First-principles data

| Compound | Space group | Functional | Remark | Energy of mixing from InAl2P2Sb and InAl2As2Sb in the Imm2 structure [meV/atom] |
|---|---|---|---|---|
| In2Al4AsP3Sb2 | C2 | TPSS | doubtful: it includes the strain energy of another functional's geometry | -0.469 |